{"compound": "Y2TeO6", "space_group": "P21/c", "method": "r2SCAN shifted to the HSE06 gap", "photon energy at which the direct absorption coefficient reaches 1 μm⁻¹ [eV]": 5.86, "calculated optical absorption onset relative to E_g [eV]": 0.39, "photon energy at which the direct absorption coefficient reaches 10 μm⁻¹ [eV]": 6.34, "linear absorption coefficient (direct transitions, 589 nm) [per μm]": 0.00, "ideal solar cell efficiency η (thickness L = 0.5 μm, direct absorption) [%]": 0.0}
{"compound": "(NH4)2Mg3(HPO4)4·8H2O", "space_group": "P-1, triclinic", "method": "r2SCAN+rVV10 shifted to the HSE06 gap", "photon energy at which the direct absorption coefficient reaches 1 μm⁻¹ [eV]": 8.07, "calculated optical absorption onset relative to E_g [eV]": 0.94, "photon energy at which the direct absorption coefficient reaches 10 μm⁻¹ [eV]": 8.91, "linear absorption coefficient (direct transitions, 589 nm) [per μm]": 0.00, "ideal solar cell efficiency η (thickness L = 0.5 μm, direct absorption) [%]": 0.0}
{"compound": "C15H20Cl2SiZr", "space_group": "P-1, triclinic", "method": "r2SCAN+rVV10 shifted to the HSE06 gap", "photon energy at which the direct absorption coefficient reaches 1 μm⁻¹ [eV]": 3.89, "calculated optical absorption onset relative to E_g [eV]": 0.05, "photon energy at which the direct absorption coefficient reaches 10 μm⁻¹ [eV]": 3.89, "linear absorption coefficient (direct transitions, 589 nm) [per μm]": 0.00, "ideal solar cell efficiency η (thickness L = 0.5 μm, direct absorption) [%]": 0.1}
{"compound": "Y3TiO5(OH)3", "space_group": "P21/m, monoclinic", "method": "r2SCAN shifted to the HSE06 gap", "photon energy at which the direct absorption coefficient reaches 1 μm⁻¹ [eV]": 5.82, "calculated optical absorption onset relative to E_g [eV]": 0.03, "photon energy at which the direct absorption coefficient reaches 10 μm⁻¹ [eV]": 6.10, "linear absorption coefficient (direct transitions, 589 nm) [per μm]": 0.00, "ideal solar cell efficiency η (thickness L = 0.5 μm, direct absorption) [%]": 0.0}
{"compound": "GaH4Br", "space_group": "P1, triclinic", "method": "r2SCAN+rVV10 shifted to the HSE06 gap", "photon energy at which the direct absorption coefficient reaches 1 μm⁻¹ [eV]": 4.10, "calculated optical absorption onset relative to E_g [eV]": 0.39, "photon energy at which the direct absorption coefficient reaches 10 μm⁻¹ [eV]": 4.23, "linear absorption coefficient (direct transitions, 589 nm) [per μm]": 0.00, "ideal solar cell efficiency η (thickness L = 0.5 μm, direct absorption) [%]": 0.0}
{"compound": "RbSO4F", "space_group": "P-1, triclinic", "method": "r2SCAN shifted to the HSE06 gap", "photon energy at which the direct absorption coefficient reaches 1 μm⁻¹ [eV]": 5.34, "calculated optical absorption onset relative to E_g [eV]": 0.12, "photon energy at which the direct absorption coefficient reaches 10 μm⁻¹ [eV]": 6.54, "linear absorption coefficient (direct transitions, 589 nm) [per μm]": 0.00, "ideal solar cell efficiency η (thickness L = 0.5 μm, direct absorption) [%]": 0.0}
{"compound": "C13H13NO3S", "space_group": "P-1", "method": "r2SCAN+rVV10 shifted to the HSE06 gap", "photon energy at which the direct absorption coefficient reaches 1 μm⁻¹ [eV]": 4.79, "calculated optical absorption onset relative to E_g [eV]": 0.02, "photon energy at which the direct absorption coefficient reaches 10 μm⁻¹ [eV]": 4.92, "linear absorption coefficient (direct transitions, 589 nm) [per μm]": 0.00, "ideal solar cell efficiency η (thickness L = 0.5 μm, direct absorption) [%]": 0.0}
{"compound": "BaBi2O4", "space_group": "C2/m, monoclinic", "method": "r2SCAN+rVV10 shifted to the HSE06 gap", "photon energy at which the direct absorption coefficient reaches 1 μm⁻¹ [eV]": 3.92, "calculated optical absorption onset relative to E_g [eV]": 0.20, "photon energy at which the direct absorption coefficient reaches 10 μm⁻¹ [eV]": 4.18, "linear absorption coefficient (direct transitions, 589 nm) [per μm]": 0.00, "ideal solar cell efficiency η (thickness L = 0.5 μm, direct absorption) [%]": 0.2}
{"compound": "NaAgPbCl4", "space_group": "Imma", "method": "r2SCAN+rVV10 shifted to the HSE06 gap", "photon energy at which the direct absorption coefficient reaches 1 μm⁻¹ [eV]": 4.40, "calculated optical absorption onset relative to E_g [eV]": 0.19, "photon energy at which the direct absorption coefficient reaches 10 μm⁻¹ [eV]": 4.83, "linear absorption coefficient (direct transitions, 589 nm) [per μm]": 0.00, "ideal solar cell efficiency η (thickness L = 0.5 μm, direct absorption) [%]": 0.0}
{"compound": "KCe2NbO6", "space_group": "C2/m, monoclinic", "method": "r2SCAN+U shifted to the HSE06 gap", "photon energy at which the direct absorption coefficient reaches 1 μm⁻¹ [eV]": 2.87, "calculated optical absorption onset relative to E_g [eV]": 0.04, "photon energy at which the direct absorption coefficient reaches 10 μm⁻¹ [eV]": 6.20, "linear absorption coefficient (direct transitions, 589 nm) [per μm]": 0.00, "ideal solar cell efficiency η (thickness L = 0.5 μm, direct absorption) [%]": 5.8}
{"compound": "C9H12O8Zn", "space_group": "P-1, triclinic", "method": "r2SCAN+rVV10 shifted to the HSE06 gap", "photon energy at which the direct absorption coefficient reaches 1 μm⁻¹ [eV]": 4.09, "calculated optical absorption onset relative to E_g [eV]": 0.48, "photon energy at which the direct absorption coefficient reaches 10 μm⁻¹ [eV]": 4.16, "linear absorption coefficient (direct transitions, 589 nm) [per μm]": 0.00, "ideal solar cell efficiency η (thickness L = 0.5 μm, direct absorption) [%]": 0.3}
{"compound": "C12H15NO4S", "space_group": "P-1", "method": "r2SCAN+rVV10 shifted to the HSE06 gap", "photon energy at which the direct absorption coefficient reaches 1 μm⁻¹ [eV]": 4.36, "calculated optical absorption onset relative to E_g [eV]": 0.09, "photon energy at which the direct absorption coefficient reaches 10 μm⁻¹ [eV]": 4.36, "linear absorption coefficient (direct transitions, 589 nm) [per μm]": 0.00, "ideal solar cell efficiency η (thickness L = 0.5 μm, direct absorption) [%]": 0.0}
{"compound": "Li3NdSe3", "space_group": "R-3, rhombohedral", "method": "r2SCAN shifted to the HSE06 gap", "remark": "4f levels left out", "photon energy at which the direct absorption coefficient reaches 1 μm⁻¹ [eV]": 3.57, "calculated optical absorption onset relative to E_g [eV]": 0.37, "photon energy at which the direct absorption coefficient reaches 10 μm⁻¹ [eV]": 3.70, "linear absorption coefficient (direct transitions, 589 nm) [per μm]": 0.00, "ideal solar cell efficiency η (thickness L = 0.5 μm, direct absorption) [%]": 0.9}
{"compound": "FrCaI3", "space_group": "P63/mmc, hexagonal", "method": "r2SCAN+rVV10 shifted to the HSE06 gap", "photon energy at which the direct absorption coefficient reaches 1 μm⁻¹ [eV]": 4.70, "calculated optical absorption onset relative to E_g [eV]": 0.36, "photon energy at which the direct absorption coefficient reaches 10 μm⁻¹ [eV]": 4.92, "linear absorption coefficient (direct transitions, 589 nm) [per μm]": 0.00, "ideal solar cell efficiency η (thickness L = 0.5 μm, direct absorption) [%]": 0.0}
{"compound": "Cs3La2DySe6", "space_group": "C2/m, monoclinic", "method": "r2SCAN+rVV10 shifted to the HSE06 gap", "remark": "4f levels left out", "photon energy at which the direct absorption coefficient reaches 1 μm⁻¹ [eV]": 3.21, "calculated optical absorption onset relative to E_g [eV]": 0.41, "photon energy at which the direct absorption coefficient reaches 10 μm⁻¹ [eV]": 3.35, "linear absorption coefficient (direct transitions, 589 nm) [per μm]": 0.00, "ideal solar cell efficiency η (thickness L = 0.5 μm, direct absorption) [%]": 2.5}
{"compound": "Na3Tl2I5", "space_group": "R-3m", "method": "r2SCAN shifted to the HSE06 gap+SOC", "photon energy at which the direct absorption coefficient reaches 1 μm⁻¹ [eV]": 3.33, "calculated optical absorption onset relative to E_g [eV]": 0.19, "photon energy at which the direct absorption coefficient reaches 10 μm⁻¹ [eV]": 3.82, "linear absorption coefficient (direct transitions, 589 nm) [per μm]": 0.00, "ideal solar cell efficiency η (thickness L = 0.5 μm, direct absorption) [%]": 2.0}
{"compound": "C12H15ClO3", "space_group": "P-1, triclinic", "method": "r2SCAN+rVV10 shifted to the HSE06 gap", "photon energy at which the direct absorption coefficient reaches 1 μm⁻¹ [eV]": 4.07, "calculated optical absorption onset relative to E_g [eV]": 0.06, "photon energy at which the direct absorption coefficient reaches 10 μm⁻¹ [eV]": 4.07, "linear absorption coefficient (direct transitions, 589 nm) [per μm]": 0.00, "ideal solar cell efficiency η (thickness L = 0.5 μm, direct absorption) [%]": 0.0}
{"compound": "Na3Mg2OsO6", "space_group": "C2/m", "method": "r2SCAN shifted to the HSE06 gap", "photon energy at which the direct absorption coefficient reaches 1 μm⁻¹ [eV]": 2.95, "calculated optical absorption onset relative to E_g [eV]": 0.10, "photon energy at which the direct absorption coefficient reaches 10 μm⁻¹ [eV]": 3.16, "linear absorption coefficient (direct transitions, 589 nm) [per μm]": 0.00, "ideal solar cell efficiency η (thickness L = 0.5 μm, direct absorption) [%]": 4.1}
{"compound": "Na2UF6", "space_group": "P321, trigonal", "method": "r2SCAN+U shifted to the HSE06 gap", "photon energy at which the direct absorption coefficient reaches 1 μm⁻¹ [eV]": 3.74, "calculated optical absorption onset relative to E_g [eV]": 0.25, "photon energy at which the direct absorption coefficient reaches 10 μm⁻¹ [eV]": 6.91, "linear absorption coefficient (direct transitions, 589 nm) [per μm]": 0.00, "ideal solar cell efficiency η (thickness L = 0.5 μm, direct absorption) [%]": 0.3}
{"compound": "K3Sm3NpS8", "space_group": "R-3m, rhombohedral", "method": "r2SCAN+rVV10 shifted to the HSE06 gap", "remark": "4f levels left out", "photon energy at which the direct absorption coefficient reaches 1 μm⁻¹ [eV]": 3.14, "calculated optical absorption onset relative to E_g [eV]": 0.15, "photon energy at which the direct absorption coefficient reaches 10 μm⁻¹ [eV]": 3.96, "linear absorption coefficient (direct transitions, 589 nm) [per μm]": 0.00, "ideal solar cell efficiency η (thickness L = 0.5 μm, direct absorption) [%]": 1.6}
{"compound": "C24H22Na2O12P4", "space_group": "P-1", "method": "r2SCAN+rVV10 shifted to the HSE06 gap", "photon energy at which the direct absorption coefficient reaches 1 μm⁻¹ [eV]": 3.80, "calculated optical absorption onset relative to E_g [eV]": 0.02, "photon energy at which the direct absorption coefficient reaches 10 μm⁻¹ [eV]": 3.94, "linear absorption coefficient (direct transitions, 589 nm) [per μm]": 0.00, "ideal solar cell efficiency η (thickness L = 0.5 μm, direct absorption) [%]": 0.3}
{"compound": "K3FeS3", "space_group": "P21/c, monoclinic", "method": "r2SCAN+rVV10 shifted to the HSE06 gap", "photon energy at which the direct absorption coefficient reaches 1 μm⁻¹ [eV]": 2.90, "calculated optical absorption onset relative to E_g [eV]": 0.01, "photon energy at which the direct absorption coefficient reaches 10 μm⁻¹ [eV]": 3.03, "linear absorption coefficient (direct transitions, 589 nm) [per μm]": 0.00, "ideal solar cell efficiency η (thickness L = 0.5 μm, direct absorption) [%]": 5.8}
{"compound": "RbBi3O4Br2", "space_group": "Amm2, orthorhombic", "method": "r2SCAN shifted to the HSE06 gap", "photon energy at which the direct absorption coefficient reaches 1 μm⁻¹ [eV]": 3.70, "calculated optical absorption onset relative to E_g [eV]": 0.40, "photon energy at which the direct absorption coefficient reaches 10 μm⁻¹ [eV]": 4.15, "linear absorption coefficient (direct transitions, 589 nm) [per μm]": 0.00, "ideal solar cell efficiency η (thickness L = 0.5 μm, direct absorption) [%]": 0.5}
{"compound": "CsNaC2", "space_group": "Pbcm, orthorhombic", "method": "r2SCAN shifted to the HSE06 gap", "photon energy at which the direct absorption coefficient reaches 1 μm⁻¹ [eV]": 5.07, "calculated optical absorption onset relative to E_g [eV]": 0.52, "photon energy at which the direct absorption coefficient reaches 10 μm⁻¹ [eV]": 5.35, "linear absorption coefficient (direct transitions, 589 nm) [per μm]": 0.00, "ideal solar cell efficiency η (thickness L = 0.5 μm, direct absorption) [%]": 0.0}